Calculated properties

compound, theory, V_zz(Ni) [×10²¹ V/m²], η_Q(Ni), Ni quadrupolar coupling constant C_Q (absolute value) [MHz], max. NQR freq. (Ni) [MHz], V_zz(Si) [×10²¹ V/m²], η_Q(Si)
Ni-lizardite (1:1 nickel phyllosilicate), r2SCAN+U+rVV10, -1.44, 0.65, 5.62, 3.00, -1.96, 0.00